Computed values

Within SevenNet-l3i5 (machine-learned potential), Zr₃S₂Te₄ (space group P3m1) (remark: doubtful: it includes the strain energy of another functional's geometry) is found to have a formation energy per atom of -1.1 eV/atom.
Al₆MnBa (space group P4/mmm) was studied in MACE-MPA-0 (machine-learned potential), where its lowest optical phonon frequency at Γ (imaginary shown as negative) equals 82.15 cm⁻¹.